DFT results

r²SCAN ΔSCF on HSE06 geometries run on SiO₂ (nitrided) on SiC (4H polytype, polar planes), C atom (bonded to 2 H at 1.09 to 1.10 Å and 2 Si at 1.91 to 1.97 Å; bonded to the added H; 1.3 Å into the amorphous SiO2 from the interface at the Si face (0001) of 4H-SiC) at interstitial H (charge -1; 1.5 Å into the amorphous SiO2 from the interface at the Si face (0001) of 4H-SiC) in a stack (remark: atoms' shifts narrowly missed their lab check; one small model of the interface; includes a wider rearrangement of the stack; atoms move off their sites; includes this model's interface dipole) finished: core-level C 1s binding-energy shift (relative to the mean line inside the 4H-SiC without the defect) = -0.17 eV
r²SCAN ΔSCF run on 4H-SiC, C-Al pair (Cᵢ–Al(Si)), 4H polytype, charge -1, on the Si site with 4 C at 1.88 to 1.89 Å and the C site with 4 Si at 1.88 to 1.90 Å, atom: C with 1 C at 1.34 Å, 2 Si at 1.78 to 1.87 Å and 1 Al at 2.12 Å, part of the defect (remark: such values missed their lab check) finished: core-level C 1s binding-energy shift (relative to the mean over C's sites in the perfect crystal) = -0.55 eV, initial-state part of the C 1s shift (relative to the mean over C's sites in the perfect crystal) = -0.40 eV, final-state (screening) part of the C 1s shift (relative to the mean over C's sites in the perfect crystal) = -0.15 eV